Calculations on AuTa4C2As (P-6m2) with PET-OMat-S (machine-learned potential) yield a V/N of 14.7 Å^3/atom.
With GGA-PBEsol, we obtain for Ca2Sb2O2Se3 (C2/m) a V/N of 21.3 Å^3/atom.